rhombohedral lithium monoboride (LiB) in R-3m
functional: r2SCAN+D4
ρ_calc: 1.35 g/cm^3
ΔE vs. competing phases: 48 meV/atom
DOS at EF: 0.14 per eV per atom